DFT results

r2SCAN predicts that Zn<sub>2</sub>Mg<sub>3</sub>Ca<sub>4</sub> (#12) has an interband ε2 (3 eV) of 4.0 and an interband ε2 (5 eV) of 2.9.
r2SCAN gives Nb4InGeC2 (P-6m2) an interband ε2 (0.5 eV) of 50, an interband ε2 (0.75 eV) of 40, an interband ε2 (1 eV) of 48, an interband ε2 (1.25 eV) of 30, an interband ε2 (1.5 eV) of 19 and an interband ε2 (2 eV) of 18.
r2SCAN gives Zn<sub>5</sub>Ir<sub>3</sub> (#65) an interband ε2 (0.5 eV) of 102, an interband ε2 (0.75 eV) of 45, an interband ε2 (1 eV) of 30, an interband ε2 (1.25 eV) of 23, an interband ε2 (1.5 eV) of 18 and an interband ε2 (2 eV) of 19.
r2SCAN predicts that Pt<sub>8</sub>Y (#139) has an interband ε2 (0.5 eV) of 114, an interband ε2 (0.75 eV) of 73, an interband ε2 (1 eV) of 45, an interband ε2 (1.25 eV) of 35, an interband ε2 (1.5 eV) of 28 and an interband ε2 (2 eV) of 18.
r2SCAN predicts that Al<sub>5</sub>NiZr<sub>2</sub> (#55) has an interband ε2 (0.5 eV) of 47, an interband ε2 (0.75 eV) of 37, an interband ε2 (1 eV) of 25, an interband ε2 (1.25 eV) of 24, an interband ε2 (1.5 eV) of 22 and an interband ε2 (2 eV) of 20.
r2SCAN gives AlMn<sub>2</sub> (#139) an interband ε2 (3 eV) of 14 and an interband ε2 (5 eV) of 7.3.
r2SCAN gives PdSc<sub>6</sub>Si<sub>2</sub> (#189) an interband ε2 (3 eV) of 11 and an interband ε2 (5 eV) of 7.3.
r2SCAN gives TiTa2Al (P4/mmm) an interband ε2 (3 eV) of 20 and an interband ε2 (5 eV) of 7.9.
r2SCAN predicts that Al<sub>3</sub>Pd<sub>2</sub>IrY<sub>3</sub> (#189) has an interband ε2 (3 eV) of 9.8 and an interband ε2 (5 eV) of 8.8.
r2SCAN gives La2Ag6Ga3 (P-62m) an interband ε2 (3 eV) of 7.1 and an interband ε2 (5 eV) of 7.0.
r2SCAN predicts that Ta4PtC2 (Cmcm) has an interband ε2 (0.5 eV) of 79, an interband ε2 (0.75 eV) of 62, an interband ε2 (1 eV) of 47, an interband ε2 (1.25 eV) of 38, an interband ε2 (1.5 eV) of 29 and an interband ε2 (2 eV) of 21.
r2SCAN gives RuMnLaGe<sub>2</sub> (#119) an interband ε2 (3 eV) of 13 and an interband ε2 (5 eV) of 8.7.
r2SCAN+rVV10 gives SnBaSb<sub>2</sub> (#140) an interband ε2 (3 eV) of 15 and an interband ε2 (5 eV) of 6.9.
r2SCAN+rVV10 predicts that K2Mo3As3 (P-6m2) has an interband ε2 (0.5 eV) of 7.6, an interband ε2 (0.75 eV) of 2.2, an interband ε2 (1 eV) of 3.2, an interband ε2 (1.25 eV) of 6.0, an interband ε2 (1.5 eV) of 7.7 and an interband ε2 (2 eV) of 10.
r2SCAN gives Tl<sub>2</sub>AgBa<sub>3</sub> (#65) an interband ε2 (0.5 eV) of 36, an interband ε2 (0.75 eV) of 46, an interband ε2 (1 eV) of 40, an interband ε2 (1.25 eV) of 24, an interband ε2 (1.5 eV) of 17 and an interband ε2 (2 eV) of 11.
r2SCAN predicts that RhTeS (P21/c) has an interband ε2 (0.5 eV) of 66, an interband ε2 (0.75 eV) of 36, an interband ε2 (1 eV) of 16, an interband ε2 (1.25 eV) of 9.4, an interband ε2 (1.5 eV) of 8.1 and an interband ε2 (2 eV) of 17.
r2SCAN predicts that Pd<sub>4</sub>YAs<sub>2</sub> (#65) has an interband ε2 (3 eV) of 12 and an interband ε2 (5 eV) of 6.1.
r2SCAN gives Ca4Mg2Zn3 (C2/m) an interband ε2 (3 eV) of 4.9 and an interband ε2 (5 eV) of 3.3.
r2SCAN gives CuZn6Ga2 (Immm) an interband ε2 (0.5 eV) of 98, an interband ε2 (0.75 eV) of 50, an interband ε2 (1 eV) of 32, an interband ε2 (1.25 eV) of 20, an interband ε2 (1.5 eV) of 13 and an interband ε2 (2 eV) of 13.
r2SCAN gives IrMo<sub>2</sub>Nb<sub>3</sub> (#65) an interband ε2 (0.5 eV) of 70, an interband ε2 (0.75 eV) of 53, an interband ε2 (1 eV) of 58, an interband ε2 (1.25 eV) of 55, an interband ε2 (1.5 eV) of 55 and an interband ε2 (2 eV) of 38.
r2SCAN predicts that Ni<sub>5</sub>Si<sub>3</sub> (#193) has an interband ε2 (0.5 eV) of 36, an interband ε2 (0.75 eV) of 21, an interband ε2 (1 eV) of 16, an interband ε2 (1.25 eV) of 24, an interband ε2 (1.5 eV) of 28 and an interband ε2 (2 eV) of 18.
r2SCAN gives Sn<sub>2</sub>RuY (#63) an interband ε2 (0.5 eV) of 33, an interband ε2 (0.75 eV) of 30, an interband ε2 (1 eV) of 16, an interband ε2 (1.25 eV) of 16, an interband ε2 (1.5 eV) of 22 and an interband ε2 (2 eV) of 16.
r2SCAN+rVV10 gives PdSb<sub>3</sub> (#204) an interband ε2 (3 eV) of 16 and an interband ε2 (5 eV) of 6.7.
r2SCAN predicts that InZnRhSr (#160) has an interband ε2 (0.5 eV) of 28, an interband ε2 (0.75 eV) of 83, an interband ε2 (1 eV) of 43, an interband ε2 (1.25 eV) of 31, an interband ε2 (1.5 eV) of 22 and an interband ε2 (2 eV) of 14.